Computed values

When the gallium tin bromide GaSn2Br5 (Pbcn, orthorhombic) is calculated with r²SCAN+rVV10 with independent particles and HSE06's gap, at long wavelengths, the IPA birefringence Δn(0) in the static limit is 0.091 and the independent-particle refractive index in the long-wavelength limit is 2.44.

We ran r²SCAN+rVV10 with independent particles and HSE06's gap, at long wavelengths on the cesium tin iodide CsSnI3 (P4/mbm, tetragonal) and found that its IPA birefringence Δn(0) in the static limit is 0.244 and its independent-particle refractive index in the long-wavelength limit is 2.67.

When B2 S3 (Cm, monoclinic) is calculated with r²SCAN with independent particles and HSE06's gap, at long wavelengths, the IPA birefringence Δn(0) in the static limit is 0.518 and the independent-particle refractive index in the long-wavelength limit is 1.97.

When KSi2P3 (C2/c) is calculated with r²SCAN+rVV10 with independent particles and HSE06's gap, at long wavelengths, the IPA birefringence Δn(0) in the static limit is 0.015 and the independent-particle refractive index in the long-wavelength limit is 2.76.

We ran r²SCAN+rVV10 with independent particles and HSE06's gap, at long wavelengths on ilmenite-type AgSbO3 and found that its IPA birefringence Δn(0) in the static limit is 0.002 and its independent-particle refractive index in the long-wavelength limit is 2.02.

We ran r²SCAN with independent particles and r²SCAN's gap, at long wavelengths on As1 Ca3 Sb1 (R-3, rhombohedral) and found that its IPA birefringence Δn(0) in the static limit is 0.054 and its independent-particle refractive index in the long-wavelength limit is 2.75.

We ran r²SCAN+rVV10 with independent particles and HSE06's gap, at long wavelengths on the sodium cadmium phosphide Na4CdP2 (R-3m, rhombohedral) and found that its IPA birefringence Δn(0) in the static limit is 0.616 and its independent-particle refractive index in the long-wavelength limit is 2.41.

We ran r²SCAN+rVV10 with independent particles and HSE06's gap, at long wavelengths on rhombohedral graphitic C3N4 (R3m) and found that its IPA birefringence Δn(0) in the static limit is 0.705 and its independent-particle refractive index in the long-wavelength limit is 2.12.

We ran r²SCAN+rVV10 with independent particles and HSE06's gap, at long wavelengths on Cl4 I2 K2 Te1 (Pnnm, orthorhombic) and found that its IPA birefringence Δn(0) in the static limit is 0.363 and its independent-particle refractive index in the long-wavelength limit is 2.13.

We ran r²SCAN with independent particles and HSE06's gap, at long wavelengths on NbO(PO4) (P4/n) and found that its IPA birefringence Δn(0) in the static limit is 0.096 and its independent-particle refractive index in the long-wavelength limit is 1.93.

We ran r²SCAN+rVV10 with independent particles and r²SCAN+rVV10's gap, at long wavelengths on Cs2SnI6 (Fm-3m) and found that its IPA birefringence Δn(0) in the static limit is 0.000 and its independent-particle refractive index in the long-wavelength limit is 2.31.

We ran r²SCAN with independent particles and HSE06's gap, at long wavelengths on K1 Mo1 O6 Sb1 (Ima2, orthorhombic) and found that its IPA birefringence Δn(0) in the static limit is 0.032 and its independent-particle refractive index in the long-wavelength limit is 1.95.